First-principles data

r2SCAN+SOC predicts that BaZn2BiP in F222 (remark: doubtful: it includes the strain energy of another functional's geometry) has an enthalpy of mixing ΔH$_{mix}$ from the I4/mmm end members BaZn$_2$Bi$_2$ and BaZn$_2$P$_2$ of 78.20 meV atom⁻¹.